Simulation summary

With r2SCAN+rVV10, we obtain for DMA on clean Ti(0001) (0.84 intact molecules per nm²) (remark: the slab's magnetism is unchecked; the slab's magnetism is probably much exaggerated) a work function change on adsorption of -0.79 eV and a magnitude of the adsorbate's Hirshfeld spin moment of 0.35 μB.